Within GGA-PBE, InGaAl4P2As4 (space group Pmm2) (1 + 1 superlattice) is found to have a volume of 24 Å³ per atom.
AgNi2Sn (space group Pmm2) was studied in GGA-PBEsol, where its volume equals 14 Å³ per atom.
ZrTiN (space group Pmn2_1) was studied in PET-MAD-S 1.6 (machine-learned potential), where its volume equals 14 Å³ per atom.
Li2CuHgSb2 (space group P3m1) (1 + 1 superlattice) was studied in PBE+D3(BJ), where its volume equals 20 Å³ per atom.
NaAgAuAs (space group Amm2) (1 + 1 superlattice) was studied in PET-OMAD-S (machine-learned potential), where its volume equals 19 Å³ per atom.
Within MACE-MPA-0 (machine-learned potential), Al2SbBi (space group P-4m2) is found to have a volume of 31 Å³ per atom.
Sr2ZrTiO6 (space group P4/mmm) (2 + 2 superlattice) was studied in rigid-ion Morse (force field), where its volume equals 13 Å³ per atom.
IrPt (space group P-6m2) (3 + 3 superlattice) was studied in GGA-PBE, where its volume equals 15 Å³ per atom.
Ti2HfSiS8 (space group Pmma) (2 + 2 superlattice) was studied in PET-OMAD-S (machine-learned potential), where its volume equals 19 Å³ per atom.
CdZn3S2Te2 (space group P3m1) was studied in PET-OMat-S+D3(BJ) (machine-learned potential), where its volume equals 25 Å³ per atom.
K2PtSeS (space group Pmmn) (2 + 2 superlattice) was studied in LDA, where its volume equals 24 Å³ per atom.
Within MACE-MPA-0 (machine-learned potential), HgAlGaS4 (space group I-4) (1 + 1 superlattice) is found to have a volume of 24 Å³ per atom.
Within r²SCAN, AgCu3Ni2Sn2 (space group Pmm2) is found to have a volume of 14 Å³ per atom.
Within r²SCAN, AuCu2 (space group P-3m1) is found to have a volume of 14 Å³ per atom.
Hf2Mo2CN3 (space group P3m1) was studied in GGA-PBEsol, where its volume equals 11 Å³ per atom.
Cd4TeSSe2 (space group P3m1) (2 + 2 superlattice) was studied in Stillinger-Weber (force field), where its volume equals 28 Å³ per atom.